Computed values

Formula; Space group; System; Functional; Remark; Average electron effective mass [m0]
Li2LuCl5; I4/m; uniaxially strained by -2.25% along [110]; WC; doubtful; 1.10